(Y, Sc)-codoped Pbcn HfO2 with 3.12% Y and 3.12% Sc on the cation sublattice and 1.56% compensating vacancies on the O sublattice, zero external stress, random alloy modelled by one Hf30YScO63 SQS by r2SCAN+rVV10 (remark: not checked against measurements) → shortest edge of the pseudocubic cell 4.948 Å, middle edge of the pseudocubic cell 5.197 Å, longest edge of the pseudocubic cell 5.652 Å
aqueous cleavage of the Ge-Cl bond of Ge(OH)3-Cl by H2O2 (keeping its O-O bond), 3 additional explicit water molecules, 1 M etchant, associative mechanism by r2SCAN-D4/SMD//B3LYP-D4 (remark: this method missed its lab check) → Gibbs energy barrier at 25 °C (largest rise from the reactants or any minimum reached first) 34.1 kJ/mol, log10 of the Eyring rate per bond in s⁻¹ (25 °C, 1 mol/L of etchant) 6.8
the bcc W(110) / 3.5 B atoms per nm² / bcc W(110) junction, listed from the bottom up, close-packed rows parallel by RPBE (remark: the same calculation in r2SCAN missed its lab check; an idealized interface) → work of separation (at the weakest cut) 5.59 J/m²
Pd2Al (space group Pnma), r²SCAN meta-GGA geometry, axes labelled c, a, b from longest to shortest by LAK → ballistic conductance per area (across the (111) plane) 0.610 ×10¹⁵ S/m²
a free-standing (100) film of 6 cation layers cut from polar orthorhombic (Pca21) Hf0.5Zr0.5O2, polar axis c, Hf and Zr in alternate planes, with 4 H2O taken up on each face per 26 Å² cell by r2SCAN+rVV10 (remark: not checked against measurements) → polar displacement in the film's middle as a share of the bulk's (along the bulk's direction) 100 %, polar displacement of the cations relative to the anions in the film's middle (in-plane magnitude) 0.290 Å, polar displacement of the cations relative to the anions in the film's middle (toward the positive face) 0.006 Å
a-Ta2O5 (4.7 OH/nm²), H2O adsorbed on a full inhibitor layer of butanethiol (bound by BuSH + OH* → C4H9S* + H2O; 3.1 per nm²), 1.27 nm² surface unit cell by HSE06-D3(BJ)//r2SCAN+rVV10 (remark: r2SCAN+rVV10 missed its lab check on layers' densities and losses; one patch of a glass that a learned potential made; the slab has a lower form) → molecular adsorption energy (negative if bound) -0.78 eV
decomposition of adsorbed BN(C(CH3)(NCH3))(CH3) to adsorbed Me-amd and an adsorbed boron atom on Rh(111), Me-amd: N,N'-dimethylacetamidinate by harmonic transition-state theory on r2SCAN+rVV10//rev-vdW-DF2 (remark: the same calculation in rev-vdW-DF2 missed its lab check on barriers; the slab's lower magnetic state isn't used) → log10 of the forward rate constant in s⁻¹ (200 °C) -1.5, log10 of the forward rate constant in s⁻¹ (300 °C) 1.0, log10 of the forward rate constant in s⁻¹ (400 °C) 2.7, log10 of the backward rate constant in s⁻¹ (300 °C, per site at unit coverages) 8.2
WF6 on pristine freestanding graphene, molecular adsorbate, areal density 0.77 nm⁻² by rev-vdW-DF2//r2SCAN+rVV10 (remark: not checked against measurements) → adsorption energy (negative if bound) -0.31 eV
CHOH* ⟶ COH* + H* at the Ni-terminated (100) facet of δ-phase Ni2Si (lattice constants b < a < c) by RPBE//rev-vdW-DF2 (remark: not checked against measurements) → reaction energy (each species adsorbed separately) 0.36 eV
bare amorphous Al2O3, reaction Al* + 3 HCOOH(g) → Al vacancy holding 3 H + Al(HCOO)3(g) at a top Al atom (originally bonded to 3 O), 1.11 nm² cell by RPBE//r2SCAN+rVV10 (remark: r2SCAN+rVV10 missed its lab check on which materials etch; one patch of a glass that a learned potential made) → overall reaction energy per atom removed -2.04 eV
F-for-O substitution in amorphous In-Zn oxide with 2 In to every 1 Zn, O site originally coordinated by three In at 2.04, 2.05 and 2.11 Å, Fermi level at the CBM, relative to ½F2 and ½O2 by HSE06 (relaxed in HSE06) (remark: a learned potential made the glass; not checked against measurements; one site in one model) → formation energy (charge +1) -1.47 eV
loss of F⁻ from CFClBr on gas-phase electron attachment to leave neutral CClBr by B2GP-PLYP-D3(BJ)//ωB97X-D3(BJ) (remark: not checked against measurements) → thermochemical threshold energy at 0 K 0.86 eV
Si (space group Fd-3m), Bi on Si's site at the Frank partial of interstitial type, Burgers vector 1/3⟨111⟩, line along ⟨110⟩, fault plane (111), core structure: 5/7 ring, with every atom fourfold, one defect per 15.4 Å of line by r2SCAN meta-GGA → distance from Bi to its nearest atom (in the bulk, charge +1) 2.62 Å, Löwdin charge of Bi (in the bulk, charge +1) 0.31 e
reaction WSF(g) → WF(g) + S(g) by B2GP-PLYP-D3(BJ)//ωB97X-D3(BJ) (remark: not checked against measurements) → bond dissociation energy at 0 K 5.84 eV
Cu (111), bare, HfCl4 adsorbed on a full inhibitor layer of butyl(dimethylamino)dimethylsilane (bound by SiMe2(nBu)(NMe2) → SiC8H20N* + ½ H2; 1.3 per nm²), less one molecule per cell,, 1.48 nm² surface unit cell by rev-vdW-DF2//r2SCAN+rVV10 (remark: not checked against measurements) → molecular adsorption energy (negative if bound) -1.05 eV
reaction CH2CCHC* + O* → CHCCHC* + OH* on the Ir(111) surface by RPBE//rev-vdW-DF2 (remark: a much lower path may exist) → activation barrier from the separately adsorbed reactants 1.51 eV
Se–Ba pair (neutral atoms, isolated), lowest state found, head-on (180° c.m. scattering), c.m. energies by scalar-relativistic r2SCAN (remark: not checked against measurements) → distance of closest approach (at 1 eV) 2.004 Å, distance of closest approach (at 3 eV) 1.931 Å, distance of closest approach (at 10 eV) 1.766 Å, distance of closest approach (at 30 eV) 1.527 Å, distance of closest approach (at 100 eV) 1.218 Å, distance of closest approach (at 300 eV) 0.936 Å
HfO2 (space group Pca21), Al(Hf) defect, charge 0, spin 1/2, about C1 symmetry, nucleus: Hf with 7 O at 2.01 to 2.36 Å, 2.36 Å from the atom with the most spin by PBEsol on HSE06 geometries (remark: a lower, rearranged state exists; the electron may be partly the host's own) → net spin on the atom (in its Voronoi cell) -0.005 electrons
gaseous RhBr by ωB97M-V//PBE0-D3(BJ) (remark: spin-orbit coupling is treated only roughly) → energy of the broken-symmetry singlet relative to the triplet 26.7 kJ/mol
one Cu atom on free-standing pristine monolayer 1T-PtSe2, where it lands by r2SCAN+rVV10 (remark: the spin state depends on the k-mesh) → Hirshfeld moment of Cu 0.08 μB, net spin moment 1 μB
gaseous SiFClI2, name: chlorofluorodiiodosilane by ωB97M-V//ωB97X-D3(BJ) → I 5p share of the orbital emptied by vertical ionization 98 %, root-mean-square radius of the orbital emptied by vertical ionization 2.5 Å
electron-impact fragmentation of RuBr2(CO) gas into the anion RuBr2⁻ and the cation CO⁺ by CCSD(T)//ωB97X-D3(BJ) (remark: not checked against measurements) → thermochemical threshold energy at 0 K 12.51 eV
cubic In2O3, S(O) defect, neutral defects at 1e20 cm⁻³ by r2SCAN + T-matrix and Boltzmann transport (remark: this method missed its lab check) → mean phonon-defect scattering rate from the force-constant change alone (0.5 THz) 0.020 ns⁻¹, mean phonon-defect scattering rate from the force-constant change alone (1 THz) 0.31 ns⁻¹, mean phonon-defect scattering rate from the force-constant change alone (1.5 THz) 1.8 ns⁻¹, mean phonon-defect scattering rate from the force-constant change alone (2 THz) 8.7 ns⁻¹, mean phonon-defect scattering rate from the force-constant change alone (3 THz) 47 ns⁻¹, mean phonon-defect scattering rate from the force-constant change alone (4 THz) 50 ns⁻¹
gas-phase reaction Hf(iBu)(OMe)3 → HfH(OMe)3 + Me2C=CH2 by PBE0-D3(BJ) (remark: not checked against measurements) → activation enthalpy at 298 K (one step) 130.6 kJ/mol, activation entropy at 298 K and 1 bar (one step) -7 J/(mol K)